## SiPN (No. 62)
optB86b-vdW results
total magnetic moment per atom: 0.0 μB per atom

## Ba₃Si₄Se (No. 161)
DFT-HSE06 results
calculated minimum vertical gap between the valence and conduction bands: 1.80 eV
calculated band-gap energy (incl. SOC): 1.78 eV

## La₂ScZrN₄ (No. 10)
DFT-r2SCAN results
cell volume per atom: 15 Å³/atom

## Co₂Mn₄O₁₁ (No. 2)
r2SCAN+U results
total magnetic moment per atom: 0.0 μB per atom